With optB88-vdW, we obtain for SnPd3Mg2 (space group No. 164) a calculated bandgap energy of 0.00 eV. With rev-vdW-DF2, we obtain for ZnAg2Ca3 (space group No. 10) a calculated bandgap energy of 0.00 eV. Calculations on ZnCuIr2 (space group No. 99) (-1.5% uniaxial strain along [100]) with vdW-DF2 yield a calculated bandgap energy of 0.00 eV. With DFT-PBEsol, we obtain for SnCo2Mn (space group No. 225) (-1.5% biaxial strain in the (001) plane) a calculated bandgap energy of 0.00 eV.